{"formula": "tetragonal GeO₂ (germanium dioxide)", "sg": "I4̄m2", "case": "temperature: 300 K", "xc": "r2SCAN", "median group velocity of heat-carrying phonons [km s⁻¹]": 2.6}
{"formula": "MgSe2O7", "sg": "P-1", "case": "at 300 K", "xc": "r2SCAN", "median group velocity of heat-carrying phonons along the direction of highest thermal conductivity [km s⁻¹]": 1.9, "median lifetime of the phonons responsible for heat conduction along the easiest heat-flow direction [ps]": 7.1}
{"formula": "BIBO (bismuth triborate)", "case": "temperature: 300 K", "xc": "r2SCAN", "median group velocity of heat-carrying phonons along the direction of highest thermal conductivity [km s⁻¹]": 2.9}
{"formula": "pilsenite (Bi₄Te₃)", "case": "temperature: 300 K", "xc": "r2SCAN+rVV10", "median group velocity of heat-carrying phonons along the direction of lowest thermal conductivity [km s⁻¹]": 0.64}
{"formula": "calcium metaborate-I", "case": "temperature: 300 K", "xc": "r2SCAN", "median group velocity of heat-carrying phonons along the direction of lowest thermal conductivity [km s⁻¹]": 2.1}
{"formula": "rhombohedral BSeF", "sg": "R3m", "case": "temperature: 300 K", "xc": "r2SCAN+rVV10", "median group velocity of heat-carrying phonons along the direction of lowest thermal conductivity [km s⁻¹]": 2.1}
{"formula": "monoclinic KBe₂B₃O₇", "sg": "C2/c", "case": "temperature: 300 K", "xc": "r2SCAN", "median group velocity of heat-carrying phonons along the direction of highest thermal conductivity [km s⁻¹]": 2.4, "median lifetime of the phonons responsible for heat conduction along the easiest heat-flow direction [ps]": 4.3}
{"formula": "CsCrP2S7", "sg": "C2", "case": "at 300 K", "xc": "r2SCAN", "median group velocity of heat-carrying phonons along the direction of highest thermal conductivity [km s⁻¹]": 1.2}
{"formula": "orthorhombic KNaAl₂O(AsO₄)₂", "sg": "Pnma", "case": "temperature: 300 K", "xc": "r2SCAN", "median group velocity of heat-carrying phonons along the direction of lowest thermal conductivity [km s⁻¹]": 2.6, "median lifetime of the phonons responsible for heat conduction along the hardest heat-flow direction [ps]": 3.5}
{"formula": "triclinic RbAu(SO₄)₂", "sg": "P1̄", "case": "temperature: 300 K", "xc": "r2SCAN", "median group velocity of heat-carrying phonons along the direction of lowest thermal conductivity [km s⁻¹]": 0.97}
{"formula": "O-form phosphorus pentoxide", "case": "temperature: 300 K", "xc": "r2SCAN", "median group velocity of heat-carrying phonons along the direction of lowest thermal conductivity [km s⁻¹]": 1.9}
{"formula": "trigonal Sr₂(CN₂)F₂", "sg": "P3̄m1", "case": "temperature: 300 K", "xc": "r2SCAN", "median group velocity of heat-carrying phonons along the direction of lowest thermal conductivity [km s⁻¹]": 2.1, "median lifetime of the phonons responsible for heat conduction along the hardest heat-flow direction [ps]": 8.2}